Computed values

According to DFT (PBEsol), diffusion of the interstitial N along the (103)[010] symmetric tilt grain boundary in C11b WSi2 (remark: not checked against measurements) has a segregation energy from the same defect in bulk WSi2 (negative if bound) of -1.37 eV.